Calculated properties

At the DFT (r2SCAN) level, interstitially incorporated Ni in amorphous In2O3 (charge state +2, E_F at midgap, averaged over the lowest-energy site of each cell) (remark: not checked against measurements; a learned potential made the glass; charge or spin leaves the guest in some cells; an electronic state is unsure) shows a heat of solution relative to bulk Ni of -1.86 eV and a solution energy referenced to the isolated Ni atom of -6.45 eV. According to r²SCAN+rVV10, the band of the bend of OH bonded to Ge (the higher in wavenumber of 2 such; 2 modes per cell) at the reacting site after the step O-H* + SiMe3(NMe2) → O-SiMe3* + HNMe2 on OH/H-terminated Ge(100)-(2×1) (one of each per dimer, all OH on the same side of the dimer row) (cell area 1.3 nm²) (remark: not checked against measurements; the product may have lower forms) has an IR intensity per cell with the field normal to the surface of 92 km/mol. At the DFT (r2SCAN) level, Ni impurity in VN [P-6m2] (rich limits from the elemental reference phases or the onset of spontaneous vacancy formation, neglecting secondary compound phases) (remark: this method missed its lab check) shows an equilibrium E_a for V-vacancy-assisted diffusion from the ground-state site, V-rich of 6.30 eV and an equilibrium activation energy Q for diffusion via V vacancies in the N-rich limit, measured from its lowest-energy site of 3.59 eV. At the r²SCAN on HSE06 geometries level, a pair made of a Mg-for-Hf substitution and a Sc-for-Hf substitution in monoclinic HfO2 (charge 0, spin 1/2, about C1 symmetry, nucleus: O with 1 O at 1.33 Å, 1 Sc at 2.28 Å, 1 Hf at 2.30 Å and 1 Mg at 2.44 Å, with the most spin) (remark: the sign means little, as η is near 1) shows a ¹⁷O quadrupolar coupling constant C_Q of -14.5 MHz. At the DD-r²SCAN level, a pair made of a Ge-for-Si substitution and a vacancy on the O sublattice in α-quartz SiO2 (N↑ − N↓ equivalent to 0 μB at q = 0 and 1 μB at q = -1) (remark: the same atoms are lower as another defect) shows a mass-weighted atomic displacement between the relaxed 0 and -1 charge states of 6.03 amu^½ Å and a peak atomic displacement for the 0/-1 charge-state pair of 0.50 angstrom. At the r²SCAN ΔSCF on r²SCAN+rVV10 geometries level, a surface Ir atom (bonded to 9 Ir, and to C of the adsorbate; 0.1 Å above the adsorbate-free surface's top heavy atom; one of 2 alike) beside intact adsorbed CH2 on bare Ir(111) (coverage 0.98 per nm²) (remark: at best metastable, as a reacted form is lower) shows an E_B(Ir 4f7/2) (E_F = 0, calibrated to one experimental line) of 60.52 eV, an Ir 4f7/2 BE shift from the substrate signal of -0.29 eV, an Ir 4f7/2 XPS shift due to initial-state effects, measured from the substrate's own peak of -0.37 eV and a relaxation contribution to the Ir 4f7/2 chemical shift with respect to the substrate peak of 0.08 eV. At the hybrid DFT (HSE06) level, a N-for-O substitution in bixbyite In2O3 [Ia-3] (N↑ − N↓ equivalent to 2 μB at q = +3 and 1 μB at q = +2) (remark: from an extrapolated curve; such barriers missed their lab check, and real ones can be far lower) shows a classical barrier for electron capture at charge state +3 (configuration-coordinate diagram) of 0.00 eV and a Marcus barrier for electron capture in charge state +3 of 0.00 eV. At the RPBE-D3//r²SCAN+rVV10 level, Si2Cl6 on the fluorinated rutile SnO2(110) surface carrying 4.7 terminal and 4.7 bridging F atoms per nm² (coverage 0.78 per nm², reacted: split into SiCl4 (unbound) and SiF2Cl2 (with F2 from the surface, unbound), 1 Si-Si and 1 Si-Cl bonds opened and 1 Si-Cl bond formed) (remark: not checked against measurements; electrons probably enter the slab's conduction band, so it's sensitive to the cell and method; depends on the slab's thickness; other products may be lower) shows a reactive adsorption energy E_ads vs. gas-phase adsorbate (more negative = stronger binding) of -2.64 eV. According to RPBE//r²SCAN+rVV10, the reaction Ga* + 3 HCl(g) + N2H4(g) → Ga vacancy holding 3 H + GaCl3(N2H4)(g) at a top Ga atom (originally bonded to 3 O) on bare (010) surface of β-Ga2O3 (1.37 nm² surface cell) (remark: not checked against measurements; the surface is metastable, as it has a lower form) has a net reaction energy per atom removed of -4.99 eV. At the DFT (PBEsol) level, monoclinic (P21/c) Hf0.25Zr0.75O2 with Ge on 3.12% of the cation sites (stress-free, one quasi-random Zr24Hf7GeO64 cell) (remark: not checked against measurements) shows an energy referenced to the polar Pca21 structure of -51.1 meV per formula unit. According to optB88-vdW//rev-vdW-DF2, CHOH on Ru(0001) precovered with C7H11 (2,4-dimethylpentadienyl) at 1.3 per nm² (1.59 nm² cell, dmpd: 2,4-dimethylpentadienyl) (remark: the same calculation in rev-vdW-DF2 missed its lab check on clean surfaces; an adsorbed state may be short-lived; the clean surface's cell may differ in width) has a weakening of adsorption relative to the clean surface (positive if weaker) of 0.17 eV. At the r²SCAN + Landauer transport level, Co at the Σ3 (111)[1-10] symmetric tilt grain boundary (coherent twin) in fcc Rh (substituting for Rh, 3.2 solute atoms per nm²) (remark: this method missed its lab check on pure metals' clean boundaries; what a magnetic solute adds depends strongly on the functional; may not be converged) shows a change in specific resistance relative to the clean grain boundary of 0.133 fΩ m², an ASR (area-specific resistance) of 0.206 fΩ m², a mean electron reflection probability of 31.3 % and an areal Landauer conductance of 1.519 ×10¹⁵ S/m².